monoclinic HfO2, Li interstitial (Li_{i}), net spin 0 μB at charge +1 and 1 μB at charge 0 by HISS (remark: one charge is never the lowest (negative U); such values missed their lab check) -> reorganization energy in charge state +1, from the optimized geometry of charge state 0 1.12 eV, Huang–Rhys factor for lattice relaxation after the charge-state change 0 → +1, evaluated in charge state +1 28, 1D effective phonon energy ħΩ, charge +1, +1/0 CCD 34 meV, 1D effective phonon energy ħΩ, charge 0, +1/0 CCD 31 meV